According to DFT (r2SCAN), KAg9Zn2 in I41/amd has a net moment of 0.00 μB/atom.
According to r²SCANh, Sr8Hf7VN16 in No. 12 has a net moment of 0.00 μB/atom.
According to DFT (r2SCAN), CaIrSn in Pnma has a net moment of 0.00 μB/atom.
At the DFT (PBEsol) level, Sc4ZrN4 in No. 87 shows a net moment of 0.00 μB/atom.
According to r²SCAN+rVV10, PtTe5 in No. 164 has a net moment of 0.00 μB/atom.
At the DFT (r2SCAN) level, NbMo4 in C2/m shows a net moment of 0.00 μB/atom.
According to r²SCAN+rVV10, CsCu2Sc3Te6 in No. 12 has a net moment of 0.00 μB/atom.
At the r²SCAN+U+rVV10 level, MnCrO3(SeO3) in P21 shows a net moment of 0.00 μB/atom.
At the DFT (r2SCAN) level, V3Mn3Si2 in R32 shows a net moment of 0.33 μB/atom.
According to r²SCAN+rVV10, NaIrSe2 in No. 166 has a net moment of 0.00 μB/atom.
According to DFT (r2SCAN), Sc2NbNi9 in P4/mmm (remark: the magnetic order is undecided) has a net moment of 0.02 μB/atom.
According to r²SCAN+U, MgGa8V7O24 in No. 164 (remark: the magnetic order is undecided) has a net moment of 0.33 μB/atom.